Compound	Symmetry	Case	Method	Remark	Result
argon at a Σ = 17 (410)[001] symmetrical tilt boundary in an fcc copper bicrystal	-	solute concentration at the boundary of 1 atom/0.79 nm²	r2SCAN meta-GGA	this method missed its lab check	impurity segregation energy from substitutional solution in bulk copper, energetically most favourable site (negative if bound) -2.01 eV
a bilayer of ZrSSe (S-Zr-Se from the bottom) on ZrSe2 midway between AbC AbC and AbC BcA stacking	-	sites lettered from the bottom, anions in capitals, strained to a common lattice	optB86b-vdW	not checked against measurements	electrostatic potential difference (vacuum above minus vacuum below) -59.5 mV
W(CH3)Br4* → WBr4* + CH3* on W(110)	-	-	rev-vdW-DF2	this method missed its lab check; the saddle has no imaginary mode on a rigid slab; further bonds break past the saddle	transition-state energy relative to the adsorbed reactant 0.03 eV
gaseous Cr(acac)3	-	name: tris(acetylacetonato)chromium	G0W0@ωB97X-D3(BJ)//ωB97X-D3(BJ)	not checked against measurements	IE of occupied level 7, numbered from the top with degenerate levels merged 9.9 eV; IE of occupied level 8, numbered from the top with degenerate levels merged 10.7 eV; IE of occupied level 9, numbered from the top with degenerate levels merged 10.9 eV; IE of occupied level 10, numbered from the top with degenerate levels merged 11.0 eV; IE of occupied level 11, numbered from the top with degenerate levels merged 11.9 eV; IE of occupied level 12, numbered from the top with degenerate levels merged 12.4 eV
hydroxylated (0001) surface of hexagonal La2O3 with 10.0 OH groups per nm²	-	O atom (in C4H10AlO; bonded to C and Al, and to La of the surface; accepting 2 H bonds from O) of the adsorbed product of the step O-H* + AlMe2(OiPr) → O-AlMe(OiPr)* + CH4, coverage 0.83 × 10¹⁴ cm⁻²	HSE06 ΔSCF on r2SCAN+rVV10 geometries	its lab check passed, but had no case like this; one of several forms of this termination; the surface is metastable, as it has a lower form; the product may have lower forms; a little less sure, as it converged slowly	E_B(O 1s) (adsorbate-free surface E_vac = 0, calibrated to one experimental line) 535.00 eV
CH3CHOH adsorbed on Rh(111) precovered with 9.9 F per nm²	-	1.01 nm² cell	r2SCAN+rVV10//rev-vdW-DF2	the same calculation in rev-vdW-DF2 missed its lab check on clean surfaces; includes a transfer of charge that depends on the cell, and is probably overstated; the slab's lower magnetic state isn't used; it binds differently on the clean surface	change in E_ads with respect to the pristine surface (positive = less strongly bound) -1.08 eV
amorphous HfO2 with 6.7 F per nm²	-	F atom (bonded to B) of intact adsorbed BF3, coverage 0.84 per nm²	HSE06 ΔSCF on r2SCAN+rVV10 geometries	not checked against measurements; one small patch, and a learned potential made the glass; the surface is metastable, as it has a lower form	F 1s binding energy shift relative to F bonded to B in gas-phase BF3 -3.06 eV
nitrided SiO2 on the 4H-SiC{0001} faces	-	Si atom (bonded to 4 C at 1.86 to 1.95 Å; 2.5 Å from the defect's centre; 0.7 Å into the 4H-SiC from the interface at the Si face (0001) of 4H-SiC) at interstitial H (charge 0; spin moment 1 μB; 1.1 Å into the amorphous SiO2 from the interface at the Si face (0001) of 4H-SiC) in a stack	HSE06 hybrid DFT	one small model of the interface	q_Si (IAO, ground state) 1.02 e
α-cristobalite SiO2(101) surface with 4.9 single silanol groups per nm²	-	band of the O-H stretch of hydrogen-bonded OH bonded to Hf and Si (one mode per cell) at the reacting site before the step O-HfCl3* + H2 → O-HfHCl2* + HCl (earlier: HfCl4 binds at O-H and loses Cl as HCl), lateral cell size 1.6 nm²	HSE06-D3(BJ)	not checked against measurements	IR intensity per cell with the field normal to the surface 0.2 km/mol
the transition state of the gas-phase oxidative addition RhCl(CO)2 + HF → RhHClF(CO)2	-	singlet path	ωB97X-D3(BJ)	-	abs(ν_imag) 814 cm^-1; Cl–H distance for the extra bond between the two reactants 1.73 Å; Cl-H Mayer bond order (extra bond between the reactants) 0.36; sum of Hirshfeld atomic charges Σq over the fragment from reactant 1 0.32 e
the reaction SiCl2I2* → SiCl2I* + I* on Si-terminated Mo5Si3(110)	-	-	optB88-vdW//rev-vdW-DF2	the same calculation in rev-vdW-DF2 missed its lab check; DFT didn't follow the whole path	transition-state energy relative to the adsorbed reactant 0.12 eV; apparent activation energy relative to the gas-phase reactant -0.71 eV
Ir(cod)Cp adsorbed on Ir(111) precovered with 5.6 CO per nm²	-	1.61 nm² cell, cod: 1,5-cyclooctadiene	rev-vdW-DF2	-	net atoms-in-molecules (AIM) charge of the adsorbate 0.48 e; adsorption-induced work function change -1.35 eV; ω_max of the adsorbate (harmonic) 3156 cm^-1
InGaZnO4	P2/m	vacancy of O, Ga and Zn ordered in rows, charge +1, spin 1/2, on the O site with 3 In and 1 Zn at a mean 2.12 Å, about Cs symmetry, nucleus: In with 5 O at 2.12 to 2.22 Å, 3.42 Å from the atom with the most spin, mean of 2 alike	HSE06 hybrid DFT	this charge is never the stable one	NQCC of ¹¹⁵In 222 MHz; nuclear quadrupole coupling asymmetry η 0.73; site spin magnetisation (Voronoi-cell integration) 0.129 electrons; l = 0 projected spin population in the atom's PAW sphere 0.029 electrons; atomic p spin population ρ_p (PAW sphere) 0.017 electrons; d-orbital spin population in the atom's PAW sphere 0.007 electrons
interstitial H in amorphous In-Ga oxide (In:Ga = 1:1)	-	180-atom sample no. 4, Fermi level at the conduction band minimum, against ½H2	r2SCAN meta-GGA	a learned potential made the glass; the activation energy is too high, to judge by measurements	ΔE_f(min) + ΔE_m(long-range) for charge state +1 0.01 eV
the gas-phase protolysis SiH2Br2 + H2 → SiH3Br + HBr	-	-	ωB97X-D3(BJ)	-	Δ_rS(298 K, 1 bar) 20.9 J/(mol K); ZPE contribution to the enthalpy of reaction 6.1 kJ mol⁻¹
a-Ta3N5	-	reaction Ta-N + H2 → Ta-H + H-N of one molecule with one Ta-N bond, at one 2.2 Å bond picked for a low transition state and for a low product, with the attacked Ta bonded to 6 N, and the leaving N to 3 Ta at angles of 94° and 172° to the bond, in the product	r2SCAN+rVV10	a learned potential made the glass; other bonds change too; the attacked bond doesn't fully break	QTAIM charge of the attacked Ta center 2.56 e; leaving N Bader charge -1.46 e; QTAIM charge of the molecule's attacking H atom -0.46 e; net Bader charge on the transferring H 0.37 e
TiF4(ads) → TiF3(ads) + F(ads) on C54 TiSi2(111) (Si termination, CH3 precoverage 8.8 nm⁻²)	-	simulation cell of 1.36 nm² in the surface plane	harmonic transition-state theory on r2SCAN+rVV10//rev-vdW-DF2	the same calculation in rev-vdW-DF2 missed its lab check on clean surfaces' barriers; the surface itself rearranges; the layer rearranges into a higher form than its reference, and a lower one may exist; may include a further rebuilding of the surface; DFT didn't follow the whole path; may be too fast, as any rise to the separated fragments isn't counted	log10 k_fwd (s⁻¹) at 200 °C -1.5; log10 k_fwd (s⁻¹) at 300 °C 0.6; log10 k_fwd (s⁻¹) at 400 °C 2.1; log10 of the reactive sticking probability at 300 °C, assuming no blocking by the layer -11.5
Zn on Ta's site in amorphous Ni50Ta50	-	mean over sites	RPBE on r2SCAN geometries	the same calculation in r2SCAN missed its lab check; a learned potential made the glass; only 2 sites gave a value; sites were chosen for an easy hop of the host's atom	excess activation energy of vacancy-mediated hopping over Ta's own (hop barrier difference less vacancy binding) 0.00 eV
adsorbed SiH2CH3 on the silicon-terminated (10-12) surface of NbSi2 already bearing 7.8 CH3O per square nanometer	-	simulation cell of 1.53 nm² in the surface plane	rev-vdW-DF2	the surface itself rearranges; an adsorbed state may be short-lived	shortest Si-Nb distance (adsorbate Si, surface Nb) 2.64 Å; shortest bond from adsorbate Si to surface Si 2.75 Å; shortest H-Nb distance (adsorbate H, surface Nb) 1.85 Å; longest intra-adsorbate C-H bond length 1.10 Å; internal C-Si bond length of the adsorbate 1.92 Å; longest intra-adsorbate Si-H bond length 1.69 Å
2H-aluminum nitride	-	Ti_Al, charge -1, spin 1, about C3v symmetry, nucleus: N with 4 Al at 1.89 Å, 4.26 Å from the atom with the most spin, mean of 6 alike	r2SCAN on HSE06 geometries	in a test radical the isotropic part was over 25% off the all-electron value	¹⁴N isotropic hyperfine coupling constant 0.54 MHz; ¹⁴N anisotropic hyperfine constant b (A∥ = a + 2b) 0.08 MHz
zirconium silicate (ZrSiO4)	I41/amd, no. 141	Al_Si–F_O center, lowest-energy structure taken separately for each charge	HSE06 hybrid DFT	the supercell may bias an open shell's anisotropy; not checked against measurements	defect level E(0/-1) − E_v, hydrostatic strain with ΔV/V₀ = -1.5% 6.267 eV; defect level E(0/-1) − E_v, hydrostatic strain with ΔV/V₀ = +1.5% 6.049 eV; defect level E(0/-1) − E_v, (001) biaxial strain of -2% 6.364 eV; defect level E(0/-1) − E_v, (001) biaxial strain of +2% 5.956 eV; thermodynamic transition level (0/-1) relative to the valence band maximum, uniaxial stress along [100] giving -1% strain, energetically preferred orientation 6.218 eV; thermodynamic transition level (0/-1) relative to the valence band maximum, uniaxial stress along [100] giving +1% strain, energetically preferred orientation 6.121 eV
gas-phase reactant complex of SnCl2 + CH3C(O)OH -> Sn(CH3C(O)O)Cl + HCl (protolysis)	-	in the singlet electronic state	PW6B95-D3(BJ)//ωB97X-D3(BJ)	not checked against measurements	relative enthalpy at 298 K (vs. separated reactants) -84.3 kJ mol⁻¹
Si(110) with a single hydrogen atom chemisorbed on each first-layer silicon atom	-	etch step (*Si)(*SiH)SiBr2 + Br2(g) → (*SiH)SiBr3 + *SiBr (Br2 breaking the Si-Si back bond; once the site has reacted with 1 HBr), periodic slab with a lateral area of 1.25 nm²	r2SCAN+rVV10	the group breaks off before the etchant binds	Si-Br distance at the TS (shorter of the two bonds formed) 5.38 Å; transition-state Si-Br distance, longer of the two bonds made 5.85 Å; scissile Br–Br bond length in the transition-state geometry 2.33 Å; scissile Si–Si bond length in the transition-state geometry 4.29 Å
beta-silicon nitride	P63/m, no. 176	C_Si–V_N center, 3-fold Si-coordinated N site, mean distance 1.73 Å, total magnetic moment 1 μB for q = 0 and 0 μB for q = -1, metastable configuration for q = -1	HSE06 hybrid DFT	such values missed their lab check	energy released on relaxing charge state 0 from the equilibrium geometry of charge state -1 to its own 1.73 eV; S_HR in charge state 0, from the geometry of charge state -1 40; effective mode energy in charge state 0, one-dimensional 0/-1 configuration coordinate 39 meV; energy released on relaxing charge state -1 from the equilibrium geometry of charge state 0 to its own 1.20 eV; S_HR in charge state -1, from the geometry of charge state 0 26; effective mode energy in charge state -1, one-dimensional 0/-1 configuration coordinate 41 meV